DFT results

H loss from cyclo[CH(O)CHCH2CH2CHCH]* to the surface, giving cyclo[CH(O)CHCHCH2CHCH]* + H*, on Rh(100) by rev-vdW-DF2 (remark: not checked against measurements) => ΔEr (each adsorbed species calculated separately) -0.50 eV